| Formula | Symmetry | Method | Bulk modulus [GPa] |
|---|---|---|---|
| orthorhombic silver(I) sulfide | Cmcm | PET-OMAD-S (machine-learned potential) | 45 |